Simulation summary

compound & case & method & remark & total energy of the corresponding bulk phase relative to the bulk m-phase (P21/c) [meV per cation] \\
\hline
a free-standing (001) film of 6 cation layers cut from polar orthorhombic (Pca21) HfO2 & polar axis c, with 1 × (O²⁻ added on the positive face and O²⁻ taken off on the negative face) per 26 Å² cell, faces named by its polarization as cut & one-shot HSE06 on r²SCAN+rVV10 orbitals and geometries & not checked against measurements & 71.9 \\